Q: What does optB88-vdW give for a neutral Se_Sn center (site 2 of 4) in Sn₄GeS₄Se₆ (P3m1) (45-atom cell)?
A: The theoretical energy gap between occupied and unoccupied states is 0.179 eV.

Q: What does HSE06 give for a neutral Cᵢ center in NiPt₄RuGe₄ (Amm2) (30-atom cell)?
A: The mean density of states in a window of roughly ±0.4 eV centred on E_F is 0.353 states/eV per atom.

Task: estimate the LDA result for BeO (F-43m).
Answer: E_form -3.08 eV per atom
In the lab, BeO (P63mc) shows a formation enthalpy of -611 kJ/mol (from combustion enthalpy of the element).

Task: estimate the PBEsol result for a neutral V_Ti center (next to 1 Sn and 11 Ti) in SnTi₈ (I4/mmm) (27-atom cell, Sn-rich).
Answer: energy of formation 2.28 eV

Task: estimate the LDA result for Sn₆S₂SeTe₃(010) (C2/m) (19.3 Å film).
Answer: workfunction 4.42 eV

Q: What does HSEsol give for a 2D slab of Sn₃MgO₄ (I4mm) (1 layer)?
A: The theoretical E_g^dir is 1.885 eV.

Task: estimate the r2SCAN+SOC result for Sc₅GeS₅ (C2/m).
Answer: E_form -2.01 eV per atom

Q: What does r2SCAN+SOC give for the (110) surface of Ta2NbWC4 (P4mm) (8.8 Å film)?
A: The mean density of states in a window of roughly ±0.2 eV centred on E_F is 0.437 states/eV per atom.

Q: What does r2SCAN give for TlNa₂PO₄ (I4̄2m)?
A: The E_form is -2.16 eV per atom.

Q: What does r2SCAN give for an Au_Cu center in CuPdF₆ (R3̄) (1 in 4) (remark: doubtful)?
A: The mean density of states in a window of roughly ±0.4 eV centred on E_F is 0.256 states/eV per atom, the spin polarisation near the Fermi level is -99.26 % and the total spin moment per cell is 4 Bohr magnetons.

Task: estimate the rMS-RPBEl result for Ni₂V₃(110) (I4/mmm) (7.0 Å film).
Answer: workfunction 4.13 eV

Q: What does PET-OMat-S (machine-learned potential) give for a Nb_Si center in alpha-Ti₃C₂Si (1 in 8)?
A: The substitutional energy is 1.91 eV.

Q: What does r2SCAN+SOC give for the (11-20) surface of HgP2 (Cm) (10.0 Å film)?
A: The workfunction is 4.69 eV.

Q: What does B1WC give for a Ba_Rb center in NiRb₂Br₅ (I4mm) (1 in 8) (remark: doubtful)?
A: The theoretical largest eigenvalue gap in the neighborhood of the Fermi level is 0.716 eV and the theoretical energy gap between occupied and unoccupied states is 0.716 eV.

Task: estimate the r2SCAN result for Ga₄PdCu₃Y₃ (Imm2).
Answer: volume per atom 18.1 A^3/atom

Q: What does PBEsol give for ZnYMgCa(110) (P4mm) (12.6 Å film)?
A: The workfunction is 3.19 eV.